Relaxed structures from a DFT study of Mg at the coincidence interface of Ir(111) with β-Si3N4(0001)

They can include metastable forms and reference structures, such as a clean host or a free molecule. Learned potentials proposed many of the starting structures, and made any amorphous part.

A slab (Ir124MgN96Si72), relaxed in r2SCAN with the first 67 atoms held:
293
Lattice="13.5935 0 0 -6.7967 11.7723 0 0 0 34.08" pbc="T T F"
N 4.512 0.007 15.265
N 11.263 1.143 15.309
N 2.021 1.412 15.267
N 6.974 1.462 15.267
Si 5.238 1.579 15.294
N 4.63 4.959 15.343
N 0.153 5.286 15.309
N 8.916 5.365 15.309
N -2.256 8.92 15.267
N 1.944 9.202 15.343
N 6.962 9.406 15.343
Si -1.286 10.365 15.294
Si -4.009 11.622 15.294
Si -1.24 2.526 15.41
Si 9.57 3.73 15.41
Si -1.59 5.539 15.41
Si 5.612 6.444 15.424
Si 2.74 7.608 15.424
Si 5.184 9.514 15.424
N 11.308 3.931 15.517
N 4.512 7.856 15.495
Si 10.638 0.276 16.682
Si 7.883 1.437 16.733
Si 1.588 2.211 16.733
N 4.718 2.366 16.71
N 2.419 3.825 16.675
Si 4.221 4.007 16.731
Si 1.216 5.178 16.682
Si 8.479 6.34 16.682
N 6.784 6.451 16.665
N 2.16 6.59 16.665
N -4.545 8.058 16.675
Si -2.731 8.146 16.733
Si 7.99 9.528 16.731
Si 1.325 10.032 16.731
N -0.345 10.422 16.71
N 4.593 10.525 16.665
N -4.431 10.778 16.71
N 2.068 11.683 16.675
N -0.155 2.509 16.801
N 9.012 2.798 16.801
N -2.118 6.487 16.801
Ir 4.514 1.592 18.641
Ir 10.074 1.666 18.585
Ir 0.295 3.995 18.585
Ir 9.963 6.134 18.585
Ir -3.658 10.989 18.641
Ir -0.913 10.986 18.641
Ir -0.835 1.588 18.661
Ir 8.554 3.848 18.661
Ir 7.115 6.255 18.73
Ir -0.98 6.359 18.661
Ir 1.825 6.401 18.73
Ir 4.596 10.91 18.73
Ir 11.308 3.931 18.84
Ir 3.032 3.961 18.783
Ir 5.827 3.951 18.783
Ir 8.624 8.521 18.783
Ir 0.473 8.669 18.783
Ir 7.236 10.947 18.783
Ir 1.879 11.084 18.783
Ir 1.815 1.53 18.889
Ir 7.179 1.582 18.889
Ir 4.49 6.31 18.857
Ir 3.184 8.647 18.857
Ir 5.862 8.61 18.857
Ir -2.255 8.682 18.889
N 4.512 0.007 6.501
N 11.309 3.931 6.519
N 4.512 7.856 6.519
N 11.292 1.085 6.722
N 2.058 1.45 6.713
N 6.989 1.412 6.714
N 4.492 5.014 6.718
N 0.189 5.34 6.722
N 8.852 5.37 6.721
N -2.307 8.933 6.714
N 2.061 9.293 6.718
N 6.983 9.259 6.718
Si 2.811 0.054 6.941
Si 5.403 1.457 6.941
Si -1.474 10.283 6.941
Si 12.12 2.436 6.957
Si 9.609 3.977 6.957
Si -1.395 5.381 6.957
Si 5.325 6.362 6.957
Si 2.812 7.899 6.957
Si 5.399 9.306 6.957
N 9.045 0.006 8.084
Si 10.8 0.193 8.062
Si 8.006 1.433 8.055
Si 1.531 2.321 8.055
N 4.71 2.466 8.139
N 2.247 3.933 8.084
Si 4.002 4.121 8.058
Si 1.207 5.36 8.062
Si 8.326 6.241 8.062
N 9.042 7.855 8.084
Si -2.797 8.041 8.055
Si 8.002 9.281 8.058
Si 1.533 10.165 8.058
N -0.255 10.379 8.139
N -4.512 10.722 8.139
N -0.256 2.537 8.156
N 9.087 2.872 8.156
N -2.091 6.386 8.156
N 6.541 6.459 8.157
N 2.288 6.797 8.157
N 4.707 10.311 8.157
N 4.512 0.007 9.529
N 11.335 1.014 9.581
N 1.974 1.447 9.571
N 7.029 1.486 9.571
Si 5.262 1.638 9.603
Si -1.248 2.469 9.625
Si 9.524 3.765 9.625
N 11.309 3.931 9.559
N 4.535 4.943 9.579
N 0.229 5.413 9.581
N 8.769 5.367 9.581
Si -1.536 5.561 9.625
Si 5.549 6.394 9.624
Si 2.728 7.689 9.624
N 4.512 7.856 9.558
N -2.262 8.861 9.571
N 1.978 9.292 9.579
N 7.023 9.331 9.579
Si 5.26 9.484 9.624
Si -1.247 10.314 9.603
Si -4.072 11.614 9.603
N 9.046 0.005 11.026
Si 10.809 0.187 11.015
Si 8.009 1.441 11.005
Si 1.522 2.319 11.005
N -0.25 2.49 11.048
N 4.749 2.501 11.02
N 9.043 2.89 11.048
N 2.247 3.935 11.026
Si 4.01 4.12 11.015
Si 1.208 5.37 11.015
Si 8.316 6.237 11.015
N -2.053 6.414 11.048
N 6.547 6.411 11.047
N 2.244 6.816 11.047
N 9.04 7.854 11.026
Si -2.791 8.035 11.005
Si 7.998 9.288 11.015
Si 1.528 10.158 11.015
N -0.244 10.328 11.02
N 4.746 10.34 11.046
N -4.562 10.738 11.02
N 4.512 0.007 12.428
N 2 1.444 12.444
N 7.012 1.465 12.445
N -2.273 8.886 12.444
N 11.325 1.044 12.458
Si 5.239 1.629 12.451
Si -1.246 2.492 12.494
Si 9.543 3.751 12.494
N 11.309 3.931 12.507
N 4.529 4.974 12.465
N 0.208 5.39 12.458
N 8.8 5.361 12.458
Si -1.558 5.551 12.494
Si 5.557 6.423 12.495
Si 2.749 7.667 12.495
N 4.512 7.856 12.501
N 2.008 9.281 12.465
N 6.999 9.311 12.465
Si 5.23 9.477 12.495
Si -1.243 10.34 12.451
Si -4.052 11.598 12.451
Si 10.815 0.194 13.895
Si 8.011 1.446 13.879
Si 1.517 2.318 13.879
N -0.255 2.484 13.935
N 4.743 2.499 13.879
N 9.041 2.897 13.935
N 2.251 3.941 13.936
Si 4.032 4.121 13.905
Si 1.199 5.372 13.895
Si 8.319 6.228 13.895
N -2.046 6.413 13.935
N 6.559 6.425 13.922
N 2.25 6.797 13.922
N 9.033 7.855 13.936
Si -2.789 8.03 13.879
Si 7.987 9.307 13.905
Si 1.518 10.139 13.905
N -0.242 10.333 13.878
N 4.727 10.344 13.922
N -4.558 10.734 13.878
N 2.252 11.771 13.936
Ir 11.318 0.817 20.842
Ir 0.403 5.487 20.842
Ir 8.614 5.474 20.842
Ir 3.198 0.764 20.949
Ir 0.423 0.786 20.994
Ir 5.829 0.759 20.95
Ir 8.603 0.818 21.019
Ir -0.931 3.143 21.013
Ir 1.765 3.137 21.018
Ir 4.487 3.134 20.955
Ir 9.947 3.146 21.001
Ir 7.237 3.153 20.995
Ir -2.277 5.499 21.003
Ir 3.111 5.492 20.969
Ir 5.867 5.464 20.983
Ir -3.621 7.819 21.018
Ir -0.919 7.839 21.005
Ir 4.512 7.848 21.015
Ir 7.25 7.814 20.968
Ir 1.77 7.868 20.982
Ir -4.981 10.18 20.963
Ir 0.44 10.229 20.953
Ir 3.165 10.236 20.98
Ir 5.899 10.217 20.984
Ir -2.283 10.256 20.952
Ir 1.79 0.001 23.193
Ir 7.231 0.002 23.178
Ir 9.958 0.001 23.185
Ir 0.425 2.347 23.199
Ir 11.301 2.349 23.184
Ir 3.15 2.351 23.179
Ir 5.871 2.361 23.195
Ir 8.592 2.37 23.204
Ir -0.914 4.708 23.183
Ir 1.793 4.722 23.189
Ir 4.501 4.706 23.185
Ir 7.224 4.723 23.194
Ir 9.953 4.721 23.184
Ir -2.27 7.06 23.214
Ir 0.448 7.069 23.206
Ir 3.14 7.077 23.191
Ir 5.871 7.052 23.19
Ir 8.587 7.063 23.188
Ir -3.64 9.421 23.171
Ir -0.919 9.414 23.207
Ir 1.8 9.438 23.178
Ir 4.528 9.423 23.191
Ir 7.241 9.412 23.182
Ir -2.281 11.768 23.217
Ir 5.868 11.762 23.191
Ir 1.79 1.565 25.407
Ir 4.508 1.568 25.386
Ir 7.228 1.574 25.407
Ir 9.956 1.576 25.388
Ir 12.667 1.573 25.401
Ir 0.424 3.922 25.38
Ir 3.144 3.925 25.389
Ir 5.872 3.927 25.398
Ir 8.591 3.932 25.397
Ir 11.316 3.921 25.392
Ir -3.624 6.285 25.409
Ir -0.92 6.299 25.445
Ir 1.776 6.288 25.421
Ir 4.511 6.281 25.395
Ir 7.238 6.277 25.397
Ir -2.261 8.622 25.45
Ir 0.42 8.624 25.436
Ir 3.156 8.642 25.389
Ir 5.876 8.636 25.393
Ir 8.597 8.632 25.384
Ir -3.644 10.98 25.378
Ir -0.923 10.977 25.409
Ir 1.805 10.996 25.384
Ir 4.514 10.994 25.401
Ir 7.233 10.987 25.398
Ir 0.433 0.778 27.575
Ir 3.15 0.79 27.572
Ir 5.871 0.78 27.579
Ir 8.6 0.798 27.569
Ir 11.311 0.779 27.568
Ir 1.796 3.124 27.569
Ir 4.523 3.147 27.552
Ir 7.222 3.144 27.572
Ir 9.952 3.131 27.573
Ir -0.927 3.156 27.57
Ir -2.326 5.451 27.569
Ir 0.478 5.456 27.569
Ir 3.15 5.495 27.572
Ir 5.872 5.484 27.569
Ir 8.592 5.497 27.58
Ir -3.692 7.833 27.566
Ir 1.846 7.836 27.568
Ir 4.528 7.85 27.573
Ir 7.221 7.844 27.565
Ir -4.996 10.196 27.555
Ir 0.454 10.249 27.552
Ir 3.148 10.199 27.562
Ir 5.878 10.21 27.569
Ir -2.297 10.254 27.569
Mg -0.924 7.846 28.059

A slab (Ir125MgN96Si72), relaxed in r2SCAN with the first 67 atoms held:
294
Lattice="13.5935 0 0 -6.7967 11.7723 0 0 0 34.08" pbc="T T F"
N 4.512 0.007 15.265
N 11.263 1.143 15.309
N 2.021 1.412 15.267
N 6.974 1.462 15.267
Si 5.238 1.579 15.294
N 4.63 4.959 15.343
N 0.153 5.286 15.309
N 8.916 5.365 15.309
N -2.256 8.92 15.267
N 1.944 9.202 15.343
N 6.962 9.406 15.343
Si -1.286 10.365 15.294
Si -4.009 11.622 15.294
Si -1.24 2.526 15.41
Si 9.57 3.73 15.41
Si -1.59 5.539 15.41
Si 5.612 6.444 15.424
Si 2.74 7.608 15.424
Si 5.184 9.514 15.424
N 11.308 3.931 15.517
N 4.512 7.856 15.495
Si 10.638 0.276 16.682
Si 7.883 1.437 16.733
Si 1.588 2.211 16.733
N 4.718 2.366 16.71
N 2.419 3.825 16.675
Si 4.221 4.007 16.731
Si 1.216 5.178 16.682
Si 8.479 6.34 16.682
N 6.784 6.451 16.665
N 2.16 6.59 16.665
N -4.545 8.058 16.675
Si -2.731 8.146 16.733
Si 7.99 9.528 16.731
Si 1.325 10.032 16.731
N -0.345 10.422 16.71
N 4.593 10.525 16.665
N -4.431 10.778 16.71
N 2.068 11.683 16.675
N -0.155 2.509 16.801
N 9.012 2.798 16.801
N -2.118 6.487 16.801
Ir 4.514 1.592 18.641
Ir 10.074 1.666 18.585
Ir 0.295 3.995 18.585
Ir 9.963 6.134 18.585
Ir -3.658 10.989 18.641
Ir -0.913 10.986 18.641
Ir -0.835 1.588 18.661
Ir 8.554 3.848 18.661
Ir 7.115 6.255 18.73
Ir -0.98 6.359 18.661
Ir 1.825 6.401 18.73
Ir 4.596 10.91 18.73
Ir 11.308 3.931 18.84
Ir 3.032 3.961 18.783
Ir 5.827 3.951 18.783
Ir 8.624 8.521 18.783
Ir 0.473 8.669 18.783
Ir 7.236 10.947 18.783
Ir 1.879 11.084 18.783
Ir 1.815 1.53 18.889
Ir 7.179 1.582 18.889
Ir 4.49 6.31 18.857
Ir 3.184 8.647 18.857
Ir 5.862 8.61 18.857
Ir -2.255 8.682 18.889
Mg 3.287 3.175 5.925
N 4.517 0.009 6.49
Si 5.367 1.776 6.537
N 11.294 3.935 6.517
N 4.483 7.83 6.514
N 11.293 1.078 6.716
N 2.114 1.531 6.691
N 6.98 1.478 6.702
N 4.4 4.977 6.736
N 0.187 5.321 6.704
N 8.841 5.374 6.712
N -2.275 8.931 6.721
N 6.96 9.237 6.707
N 2.05 9.309 6.712
Si 2.88 0.081 6.924
Si -1.497 10.325 6.949
Si 12.093 2.44 6.967
Si 9.579 3.97 6.955
Si -1.406 5.379 6.956
Si 5.272 6.335 6.962
Si 2.785 7.914 6.962
Si 5.38 9.29 6.958
Si 7.962 1.431 8.024
N 2.263 3.932 7.999
Si -2.793 8.055 8.048
Si 7.994 9.299 8.04
N 9.037 0.011 8.078
Si 10.779 0.194 8.059
Si 1.504 2.313 8.097
Si 1.193 5.38 8.06
Si 8.319 6.245 8.054
N 6.502 6.419 8.143
N 9.032 7.866 8.073
Si 1.51 10.184 8.056
N 4.697 10.309 8.149
N -0.26 10.389 8.143
N -4.563 10.783 8.105
N -0.263 2.532 8.156
N 4.733 2.53 8.163
N 9.089 2.871 8.16
Si 4.056 4.125 8.213
N -2.086 6.386 8.154
N 2.276 6.802 8.159
N 4.495 0.011 9.523
Si 5.265 1.645 9.544
N 11.332 1.012 9.578
N 1.962 1.451 9.569
N 7.024 1.477 9.564
Si -1.261 2.466 9.635
Si 9.515 3.764 9.619
N 11.309 3.931 9.557
N 4.523 4.997 9.642
N 0.233 5.402 9.572
N 8.764 5.376 9.574
Si -1.542 5.558 9.624
Si 5.55 6.435 9.644
Si 2.718 7.705 9.631
N 4.505 7.873 9.553
N -2.272 8.87 9.57
N 1.97 9.298 9.575
N 7.02 9.335 9.567
Si 5.257 9.501 9.621
Si -1.253 10.33 9.597
Si -4.069 11.612 9.595
N 9.043 0.007 11.023
Si 10.799 0.19 11.017
Si 7.998 1.442 10.993
Si 1.517 2.32 11.014
N -0.253 2.491 11.048
N 4.755 2.498 11.011
N 9.039 2.894 11.044
N 2.251 3.936 11.002
Si 1.211 5.375 11.016
Si 8.322 6.243 11.015
N -2.05 6.417 11.043
N 2.239 6.822 11.045
N 9.04 7.859 11.02
Si -2.791 8.042 11.003
Si 7.995 9.291 11.01
Si 1.52 10.164 11.015
N -0.25 10.331 11.018
N 4.745 10.347 11.045
N -4.572 10.743 11.01
Si 4.02 4.106 11.055
N 6.551 6.43 11.052
N 4.51 0.007 12.425
N 1.999 1.444 12.442
N 7.012 1.464 12.441
Si 5.24 1.629 12.441
N -2.274 8.887 12.443
Si -1.245 10.342 12.45
Si -4.05 11.596 12.447
N 11.322 1.046 12.457
Si -1.25 2.493 12.498
Si 9.539 3.751 12.492
N 11.307 3.933 12.502
N 4.532 4.976 12.481
N 0.209 5.388 12.453
N 8.8 5.364 12.455
Si -1.559 5.551 12.493
Si 5.557 6.429 12.503
Si 2.745 7.672 12.498
N 4.509 7.858 12.495
N 2.005 9.284 12.462
N 6.997 9.312 12.46
Si 5.229 9.481 12.494
N 9.048 -0.001 13.934
Si 10.812 0.195 13.897
Si 8.009 1.446 13.877
Si 1.517 2.317 13.881
N -0.255 2.485 13.933
N 4.743 2.496 13.875
N 9.04 2.899 13.932
N 2.251 3.94 13.927
Si 4.034 4.116 13.917
Si 1.198 5.372 13.896
Si 8.322 6.229 13.896
N -2.046 6.413 13.932
N 6.561 6.428 13.922
N 2.248 6.798 13.919
N 9.033 7.856 13.931
Si -2.789 8.032 13.879
Si 7.985 9.307 13.905
Si 1.516 10.141 13.907
N -0.244 10.333 13.876
N 4.727 10.345 13.919
N -4.56 10.736 13.874
Ir 11.317 0.819 20.842
Ir 0.402 5.487 20.844
Ir 8.612 5.475 20.843
Ir 0.422 0.787 20.996
Ir 3.198 0.764 20.951
Ir 5.828 0.762 20.952
Ir 8.602 0.817 21.022
Ir -0.931 3.138 21.004
Ir 1.762 3.138 21.02
Ir 4.485 3.136 20.956
Ir 9.948 3.147 21.004
Ir 7.237 3.155 20.995
Ir -2.279 5.496 21.004
Ir 3.113 5.493 20.971
Ir 5.866 5.467 20.985
Ir -3.624 7.824 21.019
Ir -0.919 7.839 20.997
Ir 7.251 7.818 20.971
Ir 1.772 7.871 20.983
Ir 4.512 7.851 21.019
Ir -4.985 10.185 20.954
Ir 0.443 10.232 20.955
Ir 3.17 10.242 20.973
Ir 5.899 10.217 20.986
Ir -2.286 10.257 20.953
Ir 1.79 0 23.196
Ir 4.512 0.004 23.216
Ir 7.23 0.009 23.179
Ir 9.955 -0.001 23.189
Ir 0.422 2.351 23.202
Ir 3.148 2.354 23.179
Ir 5.869 2.363 23.196
Ir 8.59 2.372 23.204
Ir 11.303 2.352 23.188
Ir -0.918 4.71 23.185
Ir 1.793 4.722 23.189
Ir 4.499 4.708 23.186
Ir 7.221 4.724 23.196
Ir 9.948 4.72 23.185
Ir -2.274 7.06 23.204
Ir 0.449 7.069 23.196
Ir 3.142 7.075 23.193
Ir 5.869 7.054 23.193
Ir 8.582 7.062 23.19
Ir -3.639 9.419 23.178
Ir -0.921 9.421 23.196
Ir 1.795 9.436 23.186
Ir 4.525 9.426 23.194
Ir 7.242 9.414 23.186
Ir 5.867 11.762 23.195
Ir 1.791 1.57 25.412
Ir 4.505 1.572 25.39
Ir 7.227 1.579 25.413
Ir 9.952 1.581 25.392
Ir 12.665 1.572 25.403
Ir 0.427 3.929 25.391
Ir 3.142 3.927 25.394
Ir 5.87 3.931 25.4
Ir 8.589 3.933 25.403
Ir 11.308 3.928 25.403
Ir -0.921 6.281 25.403
Ir 1.788 6.282 25.404
Ir 4.51 6.283 25.403
Ir 7.235 6.279 25.404
Ir 9.952 6.278 25.393
Ir -2.28 8.638 25.412
Ir 0.435 8.637 25.4
Ir 3.153 8.64 25.401
Ir 5.874 8.636 25.402
Ir 8.597 8.63 25.395
Ir -3.639 10.988 25.39
Ir -0.924 10.999 25.39
Ir 1.797 11.002 25.395
Ir 4.513 10.998 25.404
Ir 7.229 10.991 25.4
Ir 0.436 0.785 27.582
Ir 3.156 0.787 27.575
Ir 5.869 0.787 27.576
Ir 8.59 0.795 27.574
Ir 11.304 0.787 27.574
Ir -0.929 3.146 27.576
Ir 1.787 3.139 27.573
Ir 4.513 3.146 27.56
Ir 7.227 3.144 27.579
Ir 9.953 3.146 27.577
Ir -2.284 5.492 27.577
Ir 0.438 5.495 27.576
Ir 3.149 5.499 27.569
Ir 5.871 5.494 27.576
Ir 8.59 5.502 27.576
Ir -3.638 7.85 27.573
Ir 7.231 7.848 27.569
Ir -0.927 7.855 27.579
Ir 1.789 7.852 27.575
Ir 4.512 7.853 27.576
Ir -5.007 10.206 27.56
Ir -2.285 10.21 27.577
Ir 0.437 10.205 27.559
Ir 3.154 10.209 27.569
Ir 5.875 10.21 27.575

A slab (Ir124MgN96Si72), relaxed in r2SCAN with the first 67 atoms held:
293
Lattice="13.5935 0 0 -6.7967 11.7723 0 0 0 34.08" pbc="T T F"
N 4.512 0.007 15.265
N 11.263 1.143 15.309
N 2.021 1.412 15.267
N 6.974 1.462 15.267
Si 5.238 1.579 15.294
N 4.63 4.959 15.343
N 0.153 5.286 15.309
N 8.916 5.365 15.309
N -2.256 8.92 15.267
N 1.944 9.202 15.343
N 6.962 9.406 15.343
Si -1.286 10.365 15.294
Si -4.009 11.622 15.294
Si -1.24 2.526 15.41
Si 9.57 3.73 15.41
Si -1.59 5.539 15.41
Si 5.612 6.444 15.424
Si 2.74 7.608 15.424
Si 5.184 9.514 15.424
N 11.308 3.931 15.517
N 4.512 7.856 15.495
Si 10.638 0.276 16.682
Si 7.883 1.437 16.733
Si 1.588 2.211 16.733
N 4.718 2.366 16.71
N 2.419 3.825 16.675
Si 4.221 4.007 16.731
Si 1.216 5.178 16.682
Si 8.479 6.34 16.682
N 6.784 6.451 16.665
N 2.16 6.59 16.665
N -4.545 8.058 16.675
Si -2.731 8.146 16.733
Si 7.99 9.528 16.731
Si 1.325 10.032 16.731
N -0.345 10.422 16.71
N 4.593 10.525 16.665
N -4.431 10.778 16.71
N 2.068 11.683 16.675
N -0.155 2.509 16.801
N 9.012 2.798 16.801
N -2.118 6.487 16.801
Ir 4.514 1.592 18.641
Ir 10.074 1.666 18.585
Ir 0.295 3.995 18.585
Ir 9.963 6.134 18.585
Ir -3.658 10.989 18.641
Ir -0.913 10.986 18.641
Ir -0.835 1.588 18.661
Ir 8.554 3.848 18.661
Ir 7.115 6.255 18.73
Ir -0.98 6.359 18.661
Ir 1.825 6.401 18.73
Ir 4.596 10.91 18.73
Ir 11.308 3.931 18.84
Ir 3.032 3.961 18.783
Ir 5.827 3.951 18.783
Ir 8.624 8.521 18.783
Ir 0.473 8.669 18.783
Ir 7.236 10.947 18.783
Ir 1.879 11.084 18.783
Ir 1.815 1.53 18.889
Ir 7.179 1.582 18.889
Ir 4.49 6.31 18.857
Ir 3.184 8.647 18.857
Ir 5.862 8.61 18.857
Ir -2.255 8.682 18.889
N 4.512 0.007 6.501
N 11.309 3.931 6.519
N 4.512 7.856 6.519
N 11.292 1.085 6.721
N 2.058 1.45 6.713
N 6.989 1.412 6.713
N 4.492 5.014 6.718
N 0.189 5.34 6.721
N 8.852 5.37 6.721
N -2.307 8.933 6.713
N 2.061 9.293 6.718
N 6.983 9.259 6.718
Si 2.811 0.054 6.941
Si 5.403 1.457 6.941
Si -1.474 10.283 6.941
Si 12.12 2.436 6.957
Si 9.608 3.977 6.957
Si -1.395 5.381 6.957
Si 5.325 6.362 6.956
Si 2.812 7.899 6.956
Si 5.399 9.306 6.956
N 9.045 0.006 8.084
Si 10.8 0.193 8.062
Si 8.006 1.433 8.055
Si 1.53 2.321 8.055
N 4.71 2.466 8.139
N 2.247 3.933 8.084
Si 4.002 4.121 8.058
Si 1.207 5.36 8.062
Si 8.326 6.241 8.062
N 9.041 7.855 8.084
Si -2.798 8.041 8.055
Si 8.002 9.281 8.058
Si 1.533 10.165 8.058
N -0.255 10.379 8.139
N -4.512 10.722 8.139
N -0.256 2.537 8.156
N 9.087 2.872 8.156
N -2.091 6.386 8.156
N 6.541 6.459 8.157
N 2.288 6.797 8.157
N 4.707 10.311 8.157
N 4.512 0.007 9.529
N 11.335 1.014 9.581
N 1.974 1.447 9.571
N 7.028 1.486 9.571
Si 5.262 1.638 9.603
Si -1.248 2.469 9.624
Si 9.524 3.765 9.624
N 11.309 3.931 9.559
N 4.535 4.943 9.578
N 0.229 5.413 9.581
N 8.769 5.367 9.581
Si -1.536 5.561 9.624
Si 5.549 6.394 9.624
Si 2.728 7.689 9.624
N 4.512 7.856 9.558
N -2.263 8.861 9.571
N 1.978 9.292 9.578
N 7.023 9.331 9.578
Si 5.26 9.484 9.624
Si -1.247 10.314 9.603
Si -4.072 11.614 9.603
N 9.046 0.005 11.026
Si 10.808 0.187 11.015
Si 8.009 1.441 11.005
Si 1.522 2.319 11.005
N -0.251 2.49 11.048
N 4.749 2.501 11.02
N 9.043 2.89 11.048
N 2.247 3.935 11.026
Si 4.01 4.12 11.015
Si 1.208 5.37 11.015
Si 8.316 6.237 11.015
N -2.053 6.414 11.048
N 6.546 6.411 11.046
N 2.244 6.816 11.046
N 9.04 7.854 11.026
Si -2.792 8.035 11.005
Si 7.998 9.288 11.015
Si 1.528 10.158 11.015
N -0.244 10.328 11.02
N 4.746 10.34 11.046
N -4.563 10.738 11.02
N 4.512 0.007 12.428
N 2 1.444 12.444
N 7.012 1.465 12.444
N -2.273 8.886 12.444
N 11.325 1.044 12.458
Si 5.238 1.629 12.451
Si -1.246 2.492 12.494
Si 9.543 3.751 12.494
N 11.309 3.931 12.507
N 4.529 4.974 12.465
N 0.208 5.39 12.458
N 8.799 5.361 12.458
Si -1.558 5.551 12.494
Si 5.557 6.423 12.495
Si 2.749 7.667 12.495
N 4.512 7.856 12.5
N 2.008 9.281 12.465
N 6.999 9.311 12.465
Si 5.23 9.477 12.495
Si -1.243 10.34 12.451
Si -4.052 11.598 12.451
Si 10.815 0.194 13.895
Si 8.011 1.446 13.879
Si 1.517 2.318 13.879
N -0.255 2.485 13.935
N 4.743 2.499 13.878
N 9.041 2.897 13.935
N 2.251 3.941 13.936
Si 4.031 4.121 13.905
Si 1.199 5.372 13.895
Si 8.319 6.228 13.895
N -2.047 6.413 13.935
N 6.559 6.425 13.922
N 2.25 6.797 13.922
N 9.033 7.855 13.936
Si -2.789 8.03 13.879
Si 7.987 9.307 13.905
Si 1.518 10.139 13.905
N -0.243 10.333 13.878
N 4.727 10.344 13.922
N -4.558 10.734 13.878
N 2.252 11.771 13.936
Ir 8.611 5.475 20.843
Ir 11.31 0.814 20.852
Ir 0.404 5.492 20.855
Ir 0.421 0.786 20.996
Ir 3.204 0.759 20.958
Ir 5.831 0.76 20.951
Ir 8.598 0.814 21.023
Ir -0.93 3.136 21
Ir 1.762 3.139 21.017
Ir 4.485 3.136 20.952
Ir 9.947 3.146 21
Ir 7.238 3.152 20.994
Ir -2.28 5.496 21
Ir 3.115 5.492 20.968
Ir 5.867 5.466 20.983
Ir -3.622 7.823 21.017
Ir -0.919 7.842 20.996
Ir 7.252 7.816 20.969
Ir 1.774 7.874 20.981
Ir 4.511 7.85 21.018
Ir -4.984 10.182 20.951
Ir 0.443 10.23 20.964
Ir 3.169 10.238 20.971
Ir 5.901 10.215 20.981
Ir -2.284 10.255 20.951
Ir 4.514 0.002 23.212
Ir 7.233 0.004 23.19
Ir 9.964 0.001 23.179
Ir 0.424 2.349 23.197
Ir 3.149 2.355 23.176
Ir 5.872 2.358 23.196
Ir 8.592 2.366 23.204
Ir 11.305 2.354 23.185
Ir -0.918 4.707 23.181
Ir 1.797 4.718 23.186
Ir 4.501 4.706 23.186
Ir 7.222 4.722 23.194
Ir 9.951 4.718 23.184
Ir -2.268 7.061 23.202
Ir 0.45 7.063 23.19
Ir 3.14 7.076 23.192
Ir 5.871 7.053 23.19
Ir 8.584 7.061 23.187
Ir -3.634 9.417 23.175
Ir -0.916 9.42 23.207
Ir 1.795 9.434 23.195
Ir 4.524 9.426 23.192
Ir 7.244 9.413 23.183
Ir -5.006 11.77 23.192
Ir 5.871 11.759 23.192
Ir 1.794 1.567 25.408
Ir 4.503 1.565 25.38
Ir 7.229 1.557 25.431
Ir 9.958 1.574 25.382
Ir 12.666 1.569 25.399
Ir 0.43 3.931 25.388
Ir 3.142 3.923 25.388
Ir 5.874 3.927 25.394
Ir 8.591 3.93 25.398
Ir 11.314 3.925 25.397
Ir -0.914 6.277 25.394
Ir 1.785 6.279 25.394
Ir 4.513 6.282 25.397
Ir 7.238 6.275 25.401
Ir 9.955 6.277 25.387
Ir -2.261 8.646 25.43
Ir 3.14 8.647 25.418
Ir 5.875 8.633 25.395
Ir 8.6 8.627 25.388
Ir 0.439 8.655 25.433
Ir -3.637 10.99 25.38
Ir -0.907 10.985 25.427
Ir 1.788 10.989 25.423
Ir 4.515 11.001 25.392
Ir 7.231 10.992 25.391
Ir 0.438 0.787 27.575
Ir 3.165 0.778 27.569
Ir 5.856 0.833 27.567
Ir 8.609 0.837 27.565
Ir 11.3 0.778 27.568
Ir -0.921 3.138 27.569
Ir 1.784 3.132 27.566
Ir 7.229 3.138 27.579
Ir 4.505 3.153 27.554
Ir 9.965 3.152 27.572
Ir -2.287 5.479 27.573
Ir 0.441 5.504 27.568
Ir 3.156 5.485 27.565
Ir 5.882 5.495 27.569
Ir 8.585 5.503 27.569
Ir -3.635 7.847 27.576
Ir -0.96 7.814 27.571
Ir 1.832 7.817 27.569
Ir 4.513 7.849 27.579
Ir 7.234 7.839 27.561
Ir -5.019 10.205 27.557
Ir -2.339 10.192 27.57
Ir 3.209 10.19 27.563
Ir 5.89 10.209 27.571
Mg 0.436 10.205 28.051
